First-principles data

HSE06 run on SrPbSO6 (P312) finished: atomic volume = 13.3 Å3/atom
HSE06 run on Sc4AuGa3 (P4/mmm, tetragonal) finished: atomic volume = 19.1 Å3/atom